Calculated properties

According to HSE06 at r2SCAN's lattice, a pair made of an interstitial H atom and an O vacancy defect (H_{i}–Vac_{O}) in zircon-type ZrSiO4 (defect charge -3, C1 point symmetry) has a bond length H-Si (at the defect) of 1.784 Å.